1. a-InZnO (In:Zn = 1:2), H atom (of a hydroxyl; nearest O at 0.984 and 1.75 Å; its O has Zn at 1.92 Å (which has 4 O), In at 2.14 Å (4 O)) at interstitial H (charge -1; as a hydroxyl; nearest metals Zn at 2.4 Å, Zn at 2.4 Å, In at 2.6 Å, In at 2.7 Å and Zn at 2.7 Å): LAK on r2SCAN geometries (remark: such values missed their lab check, which had only other elements; a learned potential made the glass; it may ionize in a larger cell; metals trap two of the electrons, and in HSE06 such forms are almost never as stable as charge +1; includes a lasting rearrangement of the glass) ²H C_Q 0.229 MHz, quadrupolar asymmetry 0.07
2. a-GaZnO (Ga:Zn = 1:2), H atom (neighbours Zn at 1.63 Å (which has 3 O), Zn at 1.73 Å (4 O), Zn at 1.97 Å (4 O); nearest O at 2.47 and 2.49 Å) at interstitial H (charge -1; as H on metal; nearest metals Zn at 1.6 Å, Zn at 1.7 Å, Zn at 2.0 Å, Zn at 2.7 Å and Zn at 3.4 Å): HSE06 on r2SCAN geometries (remark: such values missed their lab check, which had only other elements; a learned potential made the glass; usually not the lowest form at this charge) ²H C_Q 0.043 MHz, quadrupolar asymmetry 0.83
3. a-InGaO (In:Ga = 1:2), H atom (of a hydroxyl; nearest O at 0.973 and 2.23 Å; its O has Ga at 1.86 Å (which has 5 O), In at 2.28 Å (5 O)) at interstitial H (charge +1; as a hydroxyl; nearest metals Ga at 2.5 Å, In at 2.9 Å, In at 2.9 Å, Ga at 3.0 Å and Ga at 3.2 Å): HSE06 on r2SCAN geometries (remark: such values missed their lab check, which had only other elements; a learned potential made the glass; the structure isn't a minimum in HSE06) ²H C_Q 0.273 MHz, quadrupolar asymmetry 0.06
4. amorphous Ga2O3, H atom (neighbours Ga at 1.68 Å (which has 3 O), Ga at 1.71 Å (3 O); nearest O at 2.48 and 2.65 Å) at an O vacancy holding one H (charge +1; as H on metal; the missing O was bonded to 3 Ga; nearest metals Ga at 1.9 Å, Ga at 1.9 Å, Ga at 2.2 Å, Ga at 3.2 Å and Ga at 3.4 Å): r2SCAN (remark: such values missed their lab check, which had only other elements; a learned potential made the glass) ²H C_Q 0.075 MHz, quadrupolar asymmetry 0.39
5. amorphous phase of In-Ga-Zn-O with 1:4:1 cation stoichiometry, H atom (of a hydroxyl; nearest O at 0.983 and 1.90 Å; its O has Ga at 2.03 Å (which has 5 O), Ga at 2.06 Å (5 O), In at 2.49 Å (5 O)) at interstitial H (charge -1; as a hydroxyl; nearest metals Ga at 2.4 Å, Ga at 2.5 Å, Ga at 2.6 Å, Ga at 3.0 Å and In at 3.1 Å): HSE06 on r2SCAN geometries (remark: such values missed their lab check, which had only other elements; a learned potential made the glass; metals trap two of the electrons, and in HSE06 such forms are almost never as stable as charge +1) ²H C_Q 0.238 MHz, quadrupolar asymmetry 0.06
6. a-GaZnO (Ga:Zn = 5:1), H atom (of a hydroxyl; nearest O at 1.008 and 1.67 Å; its O has Ga at 1.93 Å (which has 4 O), Zn at 2.18 Å (3 O), Ga at 2.23 Å (5 O)) at interstitial H (charge -1; as a hydroxyl; nearest metals Ga at 2.4 Å, Ga at 2.6 Å, Zn at 2.6 Å, Ga at 2.7 Å and Zn at 2.9 Å): HSE06 on r2SCAN geometries (remark: such values missed their lab check, which had only other elements; a learned potential made the glass; metals trap two of the electrons; includes a lasting rearrangement of the glass) ²H C_Q 0.177 MHz, quadrupolar asymmetry 0.04
7. a-GaZnO (Ga:Zn = 1:1), H atom (neighbours Zn at 1.66 Å (which has 4 O), Ga at 1.76 Å (4 O); nearest O at 2.41 and 2.41 Å) at interstitial H (charge -1; as H on metal; nearest metals Zn at 1.7 Å, Ga at 1.8 Å, Zn at 2.6 Å, Ga at 2.7 Å and Zn at 2.7 Å): LAK on r2SCAN geometries (remark: such values missed their lab check, which had only other elements; a learned potential made the glass; usually not the lowest form at this charge; the sign means little, as η is near 1) ²H C_Q 0.045 MHz, quadrupolar asymmetry 0.96
8. a-InGaO (In:Ga = 2:1), H atom (neighbours Ga at 1.64 Å (which has 4 O), In at 2.26 Å (5 O); nearest O at 2.53 and 2.75 Å) at an O vacancy holding one H (charge +1; as H on metal; the missing O was bonded to 2 In and 2 Ga; nearest metals Ga at 1.8 Å, In at 2.2 Å, Ga at 2.3 Å, In at 2.4 Å and Ga at 3.4 Å): LAK on r2SCAN geometries (remark: such values missed their lab check, which had only other elements; a learned potential made the glass; the structure isn't a minimum in HSE06) ²H C_Q 0.067 MHz, quadrupolar asymmetry 0.10